Within PET-OMat-S (machine-learned potential), Al6As3PSb2 (No. 115) is found to have a cell volume per atom of 25 Å³ per atom.
beta1-AlCu3 (No. 225) was studied in r²SCAN, where its DOS within ~0.2 eV of E_F equals 0.255 states/eV per atom and its average Fermi velocity equals 12.29 10⁵ m/s.
Within PET-OMAD-S (machine-learned potential), B4HfTa (No. 191) is found to have an elastic tensor component C44 of 233.8 GPa, a polycrystalline Poisson's ratio ν (Hill average) of 0.181, an isotropic aggregate V_P of 6.523 km/s, a transverse elastic wave velocity in the polycrystal of 4.069 km/s and a θ_D from the mean sound velocity of 634.1 K.
Within r²SCAN+D3(BJ), Hf3Te2 (No. 139) (+1.5% isotropic strain within the (001) plane) is found to have an ε_⊥ (normal to the (001) plane) of -0.827 %.
Within HSE06, Sr2Pt3Sn (R-3m) (on the lattice of Sr2Rh3Sn) is found to have a calculated band-gap energy of 0.0 eV.
Within SCAN, TiPtCu2 (I4/mmm) (remark: doubtful: it includes the strain energy of another functional's geometry) is found to have a formation energy per atom of -0.6 eV per atom.
CuTaTi (No. 129) (at 6 GPa) was studied in PBEsol, where its DOS within ~0.2 eV of E_F equals 0.875 states/eV per atom.
AgK5O2Te (No. 123) was studied in AK13, where its calculated band-gap energy equals 3.7 eV.